Calculated properties

CClF3 (Cmc21), at 8 GPa by r²SCAN+D3(BJ) -> frequency of the lowest Γ-point optical mode (negative values denote imaginary frequencies) 67.76 cm-1
ordered Hf0.5Ti0.5B2 (#191) by HSE (remark: doubtful: it includes the strain energy of another functional's geometry) -> enthalpy of formation -1.1 eV per atom
NiZn2Si (#139) by MACE-MPA-0 (machine-learned potential) -> enthalpy of formation 0.0 eV per atom
LaAgZn2 (#160) by MACE-MPA-0 (machine-learned potential) -> bulk modulus B0 58 GPa